Task: estimate the DFT (PBEsol) result for monoclinic P21/c Hf0.75Zr0.25O2 with 12.5% cation-site La doping and 3.12% of O sites vacant for charge compensation (fully relaxed, single Hf21Zr7La4O62 SQS).
Answer: mean static permittivity (at fixed strain) 19.9, lowest principal static permittivity (at fixed strain) 17.2, middle principal static permittivity (at fixed strain) 20.4 and highest principal static permittivity (at fixed strain) 22.2

Task: estimate the r2SCAN+rVV10 result for the reaction Ge2H6(g) → GeH3* + GeH3* (dissociative adsorption) at the two atoms of one dimer (bare Si and bare Si) on otherwise Cl-covered Si(001) with a (2×1) reconstruction (lateral cell area of 2.36 nm²).
Answer: length of the new Ge-Si bond in the product (shorter of two) 2.39 Å and length of the new Ge-Si bond in the product (longer of two) 2.39 Å